Crystal, Case, Method, Remark, "C 1s BE (vs. E_vac of the adsorbate-free surface, one-point calibration to experiment) [eV]"
fluorinated monoclinic HfO₂(1̄11) with a surface F density of 18.3 × 10¹⁴ cm⁻², "C atom (bonded to 3 H and C) of intact adsorbed BuSH, surface coverage 0.76 nm⁻²", r²SCAN ΔSCF on r²SCAN+rVV10 geometries, "its lab check passed, but had no case like this; the surface is metastable, as it has a lower form; a bond of the surface opens", 290.33
α-cristobalite SiO₂ (101) with silanol number α_OH = 4.9 nm⁻² (single silanols), "C atom (in C4H11N2Sb; bonded to 3 H and N; C-N 1.47 Å; one of 2 alike) of the adsorbed product of the step O-Sb(NMe2)2* + H → O-Sb(NMe2)(NMeCH2)* + H2 (earlier: Sb(NMe2)3 binds at O-H and loses NMe2 as HNMe2), surface coverage 0.61 nm⁻²", PBEsol ΔSCF on r²SCAN+rVV10 geometries, "its lab check passed, but had no case like this; the product may have lower forms; less sure, as electrons probably drifted into a level that the hole pulls down", 291.30